Simulation summary

HSE run on CsLiMgTe2 in C2/m finished: first-shell ⟨d⟩ at the Te site = 2.807 angstrom
GGA-PBEsol run on CuCNTe in P63mc (remark: doubtful) finished: first-shell ⟨d⟩ at the Te site = 2.062 angstrom
HSE run on MgSbTe₂Br in C2/m finished: first-shell ⟨d⟩ at the Te site = 3.016 angstrom
HSE run on NaHTe in P2₁/m finished: first-shell ⟨d⟩ at the Te site = 1.668 angstrom